Computed values

Task: estimate the LAK on r²SCAN geometries result for an O atom (bonded to 2 In and 1 Ga; 2.84 Å from the defect) at an O vacancy (charge 0; the missing O was bonded to 2 In and 1 Ga; nearest metals In at 1.4 Å, Ga at 1.8 Å, In at 2.9 Å, In at 3.3 Å and Zn at 3.5 Å) in amorphous mixed oxide of indium, gallium and zinc in the atomic proportions 3:1:1 (remark: such values missed their lab check; a learned potential made the glass; includes a lasting rearrangement of the glass).
Answer: C_Q (e²qQ/h) of ¹⁷O 5.65 MHz

Q: What does RPBE give for the fluorine-oxygen pair (F_S–O_S) in molybdenite (MoS₂) (No. 194) (2H polytype, at the measured lattice, charge +1, C3v symmetry, local vibrational mode: the 3rd highest of 3, mostly of atoms other than the defect's O and F, in a phonon gap) (remark: its lab check passed, but had no case like this)?
A: The harmonic frequency ω is 250 cm-1.

Task: estimate the harmonic transition-state theory on r²SCAN+rVV10//rev-vdW-DF2 result for the elementary step SiCl₄(ads) → SiCl₃(ads) + Cl(ads) on CsCl-structured RuSi(110) terminated by both Ru and Si, at CO precoverage of 6.2 nm⁻² (surface cell area 0.97 nm²) (remark: the same calculation in rev-vdW-DF2 missed its lab check on clean surfaces' barriers; may be too fast, as any rise to the separated fragments isn't counted; DFT didn't follow the whole path).
Answer: log₁₀ of the forward rate constant kf (s⁻¹) at 200 °C -1.3, log₁₀ of the forward rate constant kf (s⁻¹) at 300 °C 1.0, log₁₀ of the forward rate constant kf (s⁻¹) at 400 °C 2.6 and log10(reaction probability per collision from the gas) at 300 °C, site blocking by the layer ignored -9.7

Q: What does HSE06-D3(BJ)//r²SCAN+rVV10 give for the etch step *HfBr + HBr(g) → *HfBr-Br + H (on 1 O) (HBr splitting its H-Br bond; once the site has reacted with 1 HBr) on clean amorphous HfO₂ surface (1.19 nm² surface cell) (remark: not checked against measurements; one patch of a glass that a learned potential made; the product is barely a minimum)?
A: The reaction energy from the separated reactants to the product is -0.03 eV.

Task: estimate the r²SCAN ΔSCF on r²SCAN+rVV10 geometries result for a surface Pd atom (bonded to 9 Pd, and to Cl of the adsorbate; level with the adsorbate-free surface's top heavy atom; one of 4 alike) beside reacted SiCl4 (split into Cl3Si (on Pd) and Cl (on Pd)) on clean (111) surface of palladium (adsorption density 0.95 nm⁻²) (remark: its lab check passed, but had no case like this; other products may be lower).
Answer: binding energy of the Pd 3d5/2 photoemission line (zero at the Fermi level, calibrated using one measured line) 335.02 eV, Pd 3d5/2 core-level shift with respect to the substrate line -0.07 eV, Pd 3d5/2 XPS shift due to initial-state effects, measured from the substrate's own peak -0.17 eV and final-state (screening) contribution to the Pd 3d5/2 binding energy shift from the substrate line 0.10 eV

Q: What does harmonic transition-state theory on RPBE//rev-vdW-DF2 give for CH₃N(CH)CH(ads) → CH₃NCH(ads) + CH(ads) on Pt(111)?
A: The log₁₀ of the forward rate constant kf (s⁻¹) at 200 °C is 3.8, the log₁₀ of the forward rate constant kf (s⁻¹) at 300 °C is 5.6, the log₁₀ of the forward rate constant kf (s⁻¹) at 400 °C is 6.9 and the base-10 logarithm of the per-site reverse rate constant in s⁻¹ at 300 °C and unit coverages is 1.5.

Q: What does r²SCAN+rVV10//rev-vdW-DF2 give for Si₃H₈* → SiH₃SiH₂* + SiH₃* on Br-precovered, Si-terminated Mo₃Si(110) (7.4 Br/nm²) (surface cell area 1.35 nm²) (remark: not checked against measurements; it may split as it lands; the layer rearranges into a higher form than its reference, and a lower one may exist; an adsorbed state may be short-lived)?
A: The energy change of the surface reaction, each species adsorbed on its own is 0.61 eV.

Task: estimate the HSE06 hybrid DFT result for gallium-site cadmium (Cd_Ga) in luzonite Ga₃AlAs₄ (ordered structure, atoms exchanged with the bulk elements) (remark: not checked against measurements).
Answer: formation energy with the Fermi level at midgap 0.93 eV, favored charge state for the Fermi level at the gap center -1 e and energy of formation for net charge -1 with the electron chemical potential at the VBM 1.76 eV

Task: estimate the LAK on r²SCAN geometries result for an O atom (bonded to 3 In and 1 Zn; 3.33 Å from the defect) at an O vacancy holding two H (charge +2; as one H on metal and a hydroxyl; the missing O was bonded to 3 In; nearest metals In at 2.1 Å, In at 2.1 Å, In at 2.2 Å, In at 3.0 Å and In at 3.5 Å) in amorphous mixed oxide of indium, gallium and zinc in the atomic proportions 4:1:1 (remark: such values missed their lab check; a learned potential made the glass; the structure isn't a minimum in HSE06).
Answer: C_Q (e²qQ/h) of ¹⁷O -2.84 MHz

Q: What does ωB97M-V//r²SCAN+rVV10 give for the ligand transfer F* + GaCl3 → Cl* + GaFCl2, which hands Cl to a top Mg atom (originally bonded to 5 F) on MgF₂(110) (1.58 nm² surface cell) (remark: r2SCAN+rVV10 missed its lab check on barriers; no saddle was found; the ligand ends on another atom)?
A: The Ea from the adsorbed state is 2.46 eV.

Task: estimate the PBE0-D3(BJ) on r²SCAN+rVV10 geometries result for the reaction Si-O + HBr → Si-Br + H-O of one molecule with one Si-O bond in La₂Si₂O₇ (amorphous) (mean value for 2 representative bonds) (remark: the same calculation in r2SCAN+rVV10 missed its lab check on reaction energies; a learned potential made the glass; the search is unsure in glasses with a metal; many such bonds gave no path).
Answer: ΔrE relative to the infinitely separated molecule and glass, negative if exoergic 0.78 eV

Task: estimate the HSE06 (relaxed in HSE06) result for an extra H₂O molecule, whole or dissociated into two OH groups, in amorphous Ga-Zn oxide (Ga:Zn = 2:1) (average over sites bordering voids, Fermi level at the conduction band minimum, vs water vapour) (remark: a learned potential made the glass; not checked against measurements, and a related check on crystals missed; without dispersion).
Answer: formation energy, charge 0, as two hydroxyls -0.72 eV and defect formation energy in charge state 0, molecular (undissociated) form -0.49 eV